{"formula": "gaseous InMe2(OPh)", "case": "name: dimethyl(phenoxo)indium", "xc": "binary-encounter-Bethe (BEB) theory on Hartree-Fock orbitals with an ωB97M-V threshold", "remark": "not checked against measurements", "σ_max (total electron-impact ionization) [Å²]": 23.9, "position of the maximum in the electron ionisation cross-section [eV]": 76}
{"formula": "diamond cubic Si", "case": "carbon at an interstitial site complexed with substitutional gallium (Cᵢ–Ga(Si)), net spin moment: 0 μB for charge +1, 1 μB for charge 0, metastable defect configuration for charge 0", "xc": "r2SCAN meta-GGA", "remark": "it has rearranged away from the named sites; from an extrapolated curve; such values missed their lab check", "relaxation energy in charge state 0, from the equilibrium geometry of charge state +1 [eV]": 0.39}
{"formula": "gas-phase dissociation Ru(CO)(NH3)⁻ → Ru(NH3)⁻ (as loosely held pieces) + CO", "xc": "ωB97M-V//ωB97X-D3(BJ)", "remark": "not checked against measurements", "ΔE of dissociation at 0 K [eV]": 2.51}
{"formula": "BO adsorbed on Ru/Si-terminated CsCl-type RuSi(110)", "xc": "rev-vdW-DF2", "sum of net atomic Bader charges over the adsorbate [e]": -0.30, "adsorbate-induced work function change, one adsorbate per 0.97 nm² [eV]": 0.47, "maximum harmonic vibrational wavenumber of the adsorbate [cm^-1]": 1654}
{"formula": "amorphous indium gallium zinc oxide with an atomic ratio of In:Ga:Zn = 1:1:2", "case": "O atom (bonded to 1 In, 1 Ga and 1 Zn; 2.51 Å from the defect) at interstitial H (charge -1; as H on metal; nearest metals Zn at 1.7 Å, Ga at 1.7 Å, Zn at 2.9 Å, Zn at 3.0 Å and In at 3.3 Å)", "xc": "r2SCAN meta-GGA", "remark": "not checked against measurements; a learned potential made the glass; usually not the lowest form at this charge; includes a lasting rearrangement of the glass; without the cell's charged background, about 0.2 eV higher per unit of positive charge; with the core hole its sign may differ", "initial-state O 1s core-level binding energy shift relative to the O average in the defect-free film [eV]": -0.14, "O 1s binding energy shift in the initial-state approximation, relative to the same atom without the defect [eV]": -0.20}
{"formula": "Pmn21-HfO₂ (polar orthorhombic) as a freestanding (110) slab 5 cation layers thick", "case": "planes indexed in a 3.4 × 5.1 × 3.8 Å lattice, strained by -1.5% along both in-plane axes, bare surfaces", "xc": "LDA on r²SCAN+rVV10 geometries", "remark": "not checked against measurements", "surface formation energy (mean of both faces, relative to the equally strained crystal) [J m⁻²]": 1.5, "E_rel (ref. bulk m-phase, P21/c, at zero strain) [meV per cation]": 522.4, "ΔE_bulk of the parent crystal at the same strain vs. the strain-free m-phase (P21/c) [meV per cation]": 102.9, "absolute electrostatic potential energy difference between the vacuum regions on either side of the slab [eV]": 0.00}
{"formula": "the reaction Mo(CH3NCH2)(N(CH3)2)* → Mo(N(CH3)2)* + CH3NCH2* on Si-terminated Mo3Si(110)", "xc": "harmonic transition-state theory on optB88-vdW//rev-vdW-DF2", "remark": "the same calculation in rev-vdW-DF2 missed its lab check on barriers", "log10 of the forward rate constant in s⁻¹ at 200 °C": 2.1, "log10 of the forward rate constant in s⁻¹ at 300 °C": 4.2, "log10 of the forward rate constant in s⁻¹ at 400 °C": 5.7, "log₁₀(k_−1/s⁻¹), reverse step, per site with θ = 1 for each reacting adsorbate, T = 300 °C": 8.9}
{"formula": "Ge(100)-(2×1) with one H on each dimer atom, with adsorbed AlMe3", "case": "associative (non-dissociative) adsorption at 0.78 nm⁻²", "xc": "r²SCAN+rVV10", "remark": "not checked against measurements; counts from the monomer, though the vapour can be largely dimers", "adsorption energy E_ads (negative = exothermic) [eV]": -0.58}
{"formula": "single Br dopant replacing a host atom 2.3 Å under the Pd(111) surface", "xc": "rev-vdW-DF2", "h_Br above the clean-surface top atomic plane [Å]": -2.04, "off-site displacement of Br [Å]": 0.22, "r(Br–nearest Pd) [Å]": 2.69, "net charge on bromine (Bader partitioning) [e]": -0.04, "max. host atom displacement [Å]": 0.11}
{"formula": "gaseous ZnCl(OCH2CF3)", "case": "name: chloro(2,2,2-trifluoroethoxo)zinc", "xc": "PBE0-D3(BJ)//ωB97X-D3(BJ)", "remark": "not checked against measurements", "first vertical ionization energy [eV]": 10.42, "adiabatic ionisation energy [eV]": 10.10, "AEA [eV]": 1.16, "negative-ion vertical detachment energy [eV]": 2.65}
{"formula": "am-Al₂O₃ with a surface OH concentration of 7.2 per nm²", "case": "C atom (bonded to 3 F and C; one of 2 alike) of intact adsorbed hexafluoroacetylacetone (enol), coverage = 0.90/nm2", "xc": "HSE06 ΔSCF on r²SCAN+rVV10 geometries", "remark": "its lab check passed, but had no case like this; one small patch, and a learned potential made the glass; the surface is metastable, as it has a lower form; less sure, as electrons probably drifted into a level that the hole pulls down", "C 1s core ionization energy (relative to the vacuum level of the surface with no adsorbate, calibrated using one experimental peak) [eV]": 298.29}
{"formula": "3-layer stack of H-MoTe2 in AbA BcB AbA stacking", "case": "stacking written from the bottom layer up, anion sites capitalized", "xc": "HSE06 on r²SCAN+rVV10 geometries", "remark": "not checked against measurements", "theoretical bandgap [eV]": 1.4}
{"formula": "single Fe atom on freestanding 1T-HfS₂ monolayer with one S vacancy in the top S layer", "xc": "RPBE on r²SCAN+rVV10 geometries", "remark": "not checked against measurements; assumes that the spin changes freely", "activation energy for passing through the sheet from above, starting from the landing site [eV]": 1.63, "permeation barrier through the sheet from the lower side, relative to the adsorption site where the atom lands [eV]": 1.94}
{"formula": "HfSiO4", "sg": "I41/amd", "case": "interstitial P, in the lowest form on its migration path", "xc": "HSE06 hybrid DFT", "remark": "not checked against measurements", "algebraically smallest eigenvalue of Pij, the elastic dipole tensor, in the -1 charge state with EF at the valence-band edge (positive if the crystal expands) [eV]": 10.0, "intermediate principal value of the force dipole tensor (elastic dipole, positive for dilation of the crystal) in the -1 charge state, EF at the valence band top [eV]": 22.0, "most positive principal value of the elastic dipole tensor for charge state -1, Fermi level pinned at the VBM (positive for an expansive defect) [eV]": 36.4}
{"formula": "cubic MgO", "sg": "#225", "case": "decohesion between adjacent (210) planes, cut between atomic planes 0.94 Å apart, with Mg and O outermost on both sides, reconstructed in a cell of 4.20 × 9.38 Å", "xc": "r2SCAN meta-GGA", "remark": "not checked against measurements", "relaxed work of separation W_sep for the lowest-energy structure found with r2SCAN (both surfaces combined) [J m⁻²]": 3.25}
{"formula": "3C-GaP", "case": "phosphorus–gallium divacancy (v(P)–v(Ga)), charge -1, spin 1/2, about Cs symmetry, nucleus: Ga with 4 P at 2.36 to 2.39 Å, 6.78 Å from the atom with the most spin", "xc": "HSE06 hybrid DFT", "remark": "this charge is never the stable one; the isotropic part lacks core polarization", "smallest-magnitude principal value of the ⁶⁹Ga hyperfine tensor [MHz]": 17.4, "gallium-69 hyperfine parameter along the principal axis of second-strongest coupling [MHz]": 17.9, "⁶⁹Ga principal hyperfine coupling constant (largest in magnitude) [MHz]": 22.9}
{"formula": "amorphous Si₃N₄ surface with 4.3 NH₂ nm⁻² and 4.3 NH nm⁻²", "case": "reaction [C4H7O2]* + Mo(CO)6 → [C4H7O2]Mo(CO)5* + CO at a full inhibitor layer of butanoic acid (bound by nPrCOOH + NH2* → C4H7O2* + NH3; 4.3 per nm²), A = 1.16 nm² per cell", "xc": "HSE06-D3(BJ)//r²SCAN+rVV10", "remark": "not checked against measurements; its edge-sharing tetrahedra may be unusually reactive; one patch of a glass that a learned potential made; the slab has a lower form", "apparent activation energy relative to the separated reactants [eV]": 0.89, "reaction barrier from the adsorbed state [eV]": 1.42, "reaction energy to the adsorbed products, relative to the separated reactants [eV]": 0.40, "overall energy change of reaction from isolated reactants to isolated products [eV]": 0.42}
{"formula": "pristine (110) facet of Mo", "case": "ordered monolayer of the thiol C12H10S (R-SH → RS* + ½ H2, R = biphenyl-4-yl), 4.09 molecules/nm², 2 per cell", "xc": "optB88-vdW on rev-vdW-DF2 geometries", "remark": "not checked against measurements", "energy of reaction per attached molecule starting from the unfunctionalised substrate and the gas (negative if downhill) [eV]": -3.29}
{"formula": "trigonal Ta₂C", "sg": "#164", "case": "Co solute, chemical-potential range limited by precipitation of the pure elements or by vacancies forming spontaneously, without other compounds as competing phases", "xc": "PBEsol on r²SCAN geometries", "remark": "the same calculation in r2SCAN missed its lab check", "Ta-rich equilibrium activation enthalpy of diffusion via V_Ta, with its most stable site as the zero of energy [eV]": 7.96, "Q (V_Ta mechanism, equilibrium, C-rich, from the most stable site) [eV]": 6.96}
{"formula": "amorphous InGaZnO₄", "case": "O atom (neighbours Zn at 1.87 Å (which has 4 O), Zn at 1.87 Å (3 O), In at 2.05 Å (5 O); 2.54 Å from the defect) at an O vacancy (charge +2; the missing O was bonded to 1 In, 1 Ga and 1 Zn; nearest metals In at 2.1 Å, Zn at 2.2 Å, Ga at 2.4 Å, Zn at 2.9 Å and Zn at 3.0 Å), spectrum broadened by 1 eV, photon energies calibrated using the experimental ZnO peak", "xc": "LAK with a full core hole on r²SCAN geometries", "remark": "not checked against measurements; a learned potential made the glass", "O K-edge XANES peak height (absolute cross section, peak 1 of 2) [Mb]": 0.92, "O K-edge absorption cross section at the 2nd of 2 peaks [Mb]": 0.51}
{"formula": "organosilicate glass (SiCOH) with CH2 as a quarter of its bridges (modelled as Si32C16O48H32)", "case": "one HF molecule, at one cell's bottleneck, in a ring of 9 Si, 3 C and 6 O atoms, centred 1.52 Å from the nearest atom of the undisturbed glass, closest contact F to H 2.17 Å", "xc": "r²SCAN on r²SCAN+rVV10 geometries", "remark": "not checked against measurements; the glass is a bond-switching model", "permeation barrier (highest point on the lowest-barrier path through the glass, relative to the free gas) [eV]": -0.02, "percolation barrier for diffusion through the glass, measured from the deepest site [eV]": 0.45}
{"formula": "H-covered Ge(111)", "case": "reaction Cl(g) + H* → HCl(g) (abstraction by a radical) at a surface Ge atom, A = 1.25 nm² per surface cell", "xc": "r²SCAN+rVV10", "remark": "not checked against measurements", "binding energy before reaction (negative if bound) [eV]": -1.62, "reaction energy after desorption of the gaseous product, relative to the separated reactants [eV]": -1.40, "ΔE_rxn from the separated reactants to the adsorbed products, prior to desorption [eV]": -1.66, "energy required to desorb the gaseous product [eV]": 0.26}
{"formula": "gas-phase reaction WF4 + SiH4 → WHF3 + SiH3F", "xc": "ωB97M(2)//PBE0-D3(BJ)", "remark": "not checked against measurements", "enthalpy of reaction at 298 K [kJ mol⁻¹]": 12.6}
{"formula": "clean TiN(100)", "case": "ordered monolayer of the amine C18H39N (R-NH2 → RNH2*, R = octadecyl)", "xc": "r²SCAN+rVV10 on rev-vdW-DF2 geometries", "remark": "this kind of calculation missed its lab check", "optimal packing density among 3.2, 3.74 and 4.48 (lowest energy per molecule) [molecules/nm²]": 3.20}